A neutral C-on-Si antisite in C4Si (R-3m) (70-atom cell) was studied in PBE0, where its calculated widest DOS gap near the Fermi level EF equals 2.930 eV and its calculated occupied-unoccupied gap equals 2.930 eV.
Al2B3As2P3 (Cm) was studied in PBEsol, where its average P nearest-neighbor distance equals 1.999 Å and its average As nearest-neighbor distance equals 2.090 Å.
A neutral Ga self-interstitial (Ga_i) in In3Ga2AlP6 (P3m1) (vs. pure elements, 36 atoms/cell) was studied in PBE+D2 (remark: doubtful: it includes the strain energy of another functional's geometry), where its energy of formation equals 3.03 eV.
Within GFN1-xTB (tight binding), a neutral Zr vacancy (next to 6 S) in ZrSSe (P-6m2) (24-atom cell) (remark: doubtful: it relaxed to a cell whose proportions differ from the given one's by over 8%) is found to have a density of states within about 0.4 eV of the Fermi energy of 0.553 states/eV per atom.
The (001) surface of InScO3 (C2/m) (thickness t = 6.6 Å) was studied in PBEsol, where its calculated bandgap energy equals 2.72 eV.
The (11-20) surface of AuAlTe2 (R3m) (thickness t = 6.7 Å) was studied in revPBE+D3(BJ), where its density of states within about 0.2 eV of the Fermi energy equals 0.279 states/eV per atom.
Within PBE, Mo replacing W (MoW) in TiWN (P3m1) (1-in-9 replacement) is found to have a density of states within about 0.4 eV of the Fermi energy of 0.433 states/eV per atom.
An atomically thin sheet of In6TeSe2S3 (Cm) (1-layer) was studied in PBE+D3(BJ), where its cleaving energy equals 0.30 J/m^2.
Within PBE+D3(BJ), an atomically thin sheet of antimony(III) selenide (Sb2Se3) (Pnma) (4-layer slab) is found to have an electron affinity χ of 4.20 eV. Experiment gives Sb2Se3 (Pnma) an electron affinity of 4.15 eV.
Within PBE+D3(BJ), a neutral O self-interstitial (O_i) in Hg2GeO4 (Fddd) (28-site supercell) is found to have a largest atomic shift in the host crystal of 0.591 Å.
Sr substituting for Sc in ScCu2N2Cl (P-6m2) (1 in 4) was studied in PBEsol, where its density of states within about 0.4 eV of the Fermi energy equals 0.777 states/eV per atom.
Within r²SCAN+rVV10, CrB-type nickel monoboride is found to have a calculated bandgap energy of 0.00 eV. Experimentally, it has a band gap of 0 eV (metallic, no gap).
A neutral Sn vacancy (site 2 of 2) in SnGe3 (P3m1) (32-atom cell, Ge-rich) was studied in PBE (remark: doubtful: it includes the strain energy of another functional's geometry), where its energy of formation equals -0.01 eV.
Within LDA, the (110) surface of B2 CoFe (Pm-3m) (11.9 Å film) is found to have a density of states within about 0.2 eV of the Fermi energy of 0.736 states/eV per atom, an electron spin polarization in an energy window around EF of -51.46 % and a maximum site-projected spin moment of 2.813 μB.
Within PBEsol, TaNbCN (R3m) is found to have a cell length a of 3.125 Å, a unit-cell parameter c of 15.37 Å, a mass per unit volume of 11.49 g/cm^3, a nearest-neighbor distance averaged over all atoms of 2.179 Å and a shortest interatomic distance of 2.154 Å.
The (0001) surface of 4H-elemental silver (P6_3/mmc) (thickness t = 16.3 Å) was studied in WC (remark: doubtful: it includes the strain energy of another functional's geometry), where its surface formation energy equals 1.00 J/m^2. As measured, Ag (Fm-3m) has a mean surface energy of 1.1 J/m² (solid-vapour, at the melting point).